Calculated properties

crystal; system; method; remark; result
amorphous ternary oxide containing gallium and zinc in a mole ratio of 2 to 1; "O vacancy (charge +1; the missing O was bonded to 2 Ga and 1 Zn; nearest metals Ga at 1.9 Å, Zn at 2.2 Å, Ga at 2.7 Å, Ga at 3.1 Å and Ga at 3.3 Å)"; HSE; "not checked against measurements; a learned potential made the glass"; energy relative to the average of the two neighboring charge states (positive if this form is never stable) 0.76 eV
amorphous ternary oxide containing gallium and zinc in a mole ratio of 5 to 1; "O vacancy holding one H (charge 0; as H on metal; the missing O was bonded to 2 Ga and 1 Zn; nearest metals Ga at 1.9 Å, Ga at 2.0 Å, Zn at 2.3 Å, Ga at 3.2 Å and Ga at 3.3 Å)"; HSE; "not checked against measurements; a learned potential made the glass; it may ionize in a larger cell"; energy relative to the average of the two neighboring charge states (positive if this form is never stable) 1.09 eV
amorphous In-Ga-Zn oxide (In:Ga:Zn = 2:1:3); "O vacancy (charge +1; the missing O was bonded to 2 In and 2 Zn; nearest metals In at 1.8 Å, Zn at 1.8 Å, Zn at 2.4 Å, In at 2.4 Å and Zn at 3.7 Å)"; HSE; "not checked against measurements; a learned potential made the glass; it may ionize in a larger cell"; energy relative to the average of the two neighboring charge states (positive if this form is never stable) 0.82 eV
amorphous InGaZnO4 generated with a cooling rate of 3 K/ps; "interstitial H (charge 0; as H on metal; nearest metals Zn at 1.8 Å, Zn at 1.9 Å, Ga at 2.5 Å, Zn at 2.8 Å and Ga at 3.2 Å)"; HSE; "not checked against measurements; a learned potential made the glass; the structure isn't a minimum in HSE06"; formation energy of this charge state above the mean of its two neighbours, positive if never stable, hydride only at -1 1.97 eV
amorphous ternary oxide containing indium and zinc in a mole ratio of 1 to 5; "O vacancy with one H 2.0 Å away (charge 0; as H on metal; the missing O was bonded to 4 Zn; the metals nearest to the vacant site are Zn at 1.9 Å, Zn at 1.9 Å, Zn at 2.3 Å, Zn at 2.4 Å and Zn at 3.4 Å)"; HSE; "not checked against measurements; a learned potential made the glass; it may ionize in a larger cell"; energy relative to the average of the two neighboring charge states (positive if this form is never stable) 0.79 eV
a-In–Ga–Zn–O with cation ratio In:Ga:Zn = 4:2:3; "O vacancy holding one H (charge 0; as H on metal; the missing O was bonded to 2 In and 2 Zn; nearest metals In at 1.9 Å, Zn at 2.2 Å, In at 2.3 Å, Zn at 2.3 Å and In at 3.3 Å)"; HSE; "not checked against measurements; a learned potential made the glass"; energy relative to the average of the two neighboring charge states (positive if this form is never stable) 0.77 eV
amorphous Ga-Zn oxide (Ga:Zn = 1:1); "O vacancy (charge +1; the missing O was bonded to 1 Ga and 2 Zn; nearest metals Ga at 1.8 Å, Zn at 2.1 Å, Zn at 2.2 Å, Ga at 2.9 Å and Ga at 3.3 Å)"; HSE; "not checked against measurements; a learned potential made the glass"; energy relative to the average of the two neighboring charge states (positive if this form is never stable) 1.04 eV
amorphous ternary oxide containing gallium and zinc in a mole ratio of 1 to 5; "O vacancy holding one H (charge 0; as H on metal; the missing O was bonded to 4 Zn; nearest metals Zn at 1.9 Å, Zn at 2.0 Å, Zn at 2.1 Å, Zn at 2.4 Å and Zn at 3.6 Å)"; HSE; "not checked against measurements; a learned potential made the glass"; energy relative to the average of the two neighboring charge states (positive if this form is never stable) 1.06 eV